Compound, Case, Theory, Remark, ¹⁷O C_Q [MHz]
InGaZnO4 (amorphous), "O atom (bonded to 3 In and 1 Zn; 2.70 Å from the defect) at an O vacancy holding one H (charge -1; as H on metal; the missing O was bonded to 1 In and 3 Zn; nearest metals In at 1.4 Å, Zn at 2.2 Å, Zn at 2.4 Å, Zn at 3.0 Å and In at 3.2 Å)", LAK on r²SCAN geometries, "such values missed their lab check; a learned potential made the glass; metals trap two of the electrons, and in HSE06 such forms are almost never as stable as charge +1; includes a lasting rearrangement of the glass", 2.48